DFT (r2SCAN) predicts that NbNi12Ga3 (space group P4/mmm) has a bulk modulus of 210 GPa.

DFT (r2SCAN) gives Zr4Re3 (space group P6/mmm, #191) a bulk modulus of 183 GPa.

DFT (r2SCAN) gives Pd4GaGe3 (space group Pm, #6) a bulk modulus of 137 GPa.

DFT (r2SCAN) gives MnRu16Si15 (space group Fm-3m, #225) a bulk modulus of 278 GPa.

DFT (r2SCAN) gives Mg3Rh4As (space group Im-3m, #229) a bulk modulus of 157 GPa.

DFT (r2SCAN) gives InGaO2 (space group Ima2, #46) a bulk modulus of 65 GPa.

DFT (r2SCAN) predicts that CaHf4N5 (space group R-3m) has a bulk modulus of 235 GPa.

DFT (r2SCAN) gives Rb3FeS3 (space group Cmce) a bulk modulus of 20 GPa.

DFT (r2SCAN) gives orthorhombic LaScO3 a bulk modulus of 167 GPa.

DFT (r2SCAN) gives Y5NiS4 (space group C2/m, #12) a bulk modulus of 85 GPa.

DFT (r2SCAN) gives Sr3SiO5 (space group P4/ncc, #130) a bulk modulus of 63 GPa.

DFT (PBEsol) predicts that YAl (space group Pm-3m) has a bulk modulus of 68 GPa.

r2SCAN+U+rVV10 gives Mg2MnWO6 (space group R3) a bulk modulus of 153 GPa.

r2SCAN+rVV10 gives BaSiP2 (space group C2/c, #15) a bulk modulus of 60 GPa.

r2SCAN+rVV10 predicts that ZnAlSbTe (space group R3m, #160) has a bulk modulus of 54 GPa.

DFT (r2SCAN) predicts that Gd3ScO (space group Pm-3m, #221) has a bulk modulus of 63 GPa.